initially bare a-HfO₂ with 2.5 HCl adsorbed per nm², 1.20 nm² cell by r2SCAN+rVV10 (remark: a rebuilt layer, which a real surface needn't reach; one patch of a glass that a learned potential made) => Bader charge state (average net charge) of newly added Cl attached to 2 Hf -0.70 e, average Cl–Hf bond length of added Cl bonded to 2 Hf 2.682 angstrom